Computed values

H-terminated Si(111) (one H per surface Si atom), etch step (*Si)SiBr3 + HCl(g) → *SiH + SiBr3Cl(g) (HCl breaking the last Si-Si back bond), 1.15 nm² surface cell; r2SCAN+rVV10; Si-Cl distance at the transition state (a bond that the reaction forms) 2.83 Å; Si-H distance at the transition state (a bond that the reaction forms) 1.82 Å; chlorine–hydrogen separation in the transition state for the bond that breaks 1.79 Å; TS bond distance of the Si–Si bond cleaved in the reaction 2.96 Å; TS imaginary frequency (lower bound) 769 cm-1